Crystal  Symmetry  System  Functional  Remark  net magnetization [μB per atom]
La2CoTiO6  P4/mmm  -  RPBE  doubtful  0.1
H2FeO2  -  free-standing 2D crystal, in-plane strain: -0.5%, biaxial  r2SCAN+rVV10  -  0.8
HfVS4  -  sheet  DFT (r2SCAN)  -  0.2
CeOTe  P3m1  +1.6% biaxial strain in the (11-20) plane, other dimensions held  DFT-PBE  -  0.0
CoMn2O5  Amm2  -  DFT (r2SCAN)  -  0.8
CrMnTe2  Pmma  started as Pmma  HSEsol  -  2.1
Sc2BiFeO6  Cm  -  LAK  -  0.5
Ni9GaAl2  P4/mmm  -  DFT (LDA)  -  0.1
TiNbCo4  F-43m  +1.5% biaxial strain in (001), no Poisson relaxation  DFT (LDA)  -  0.1
Co3Au3Sn2  P-6m2  -  DFT-PBE  -  0.4
FeCoF4  Cmmm  -  DFT-PBE  -  0.2
RuCo  R-3m  -  vdW-DF  not the ground state  0.4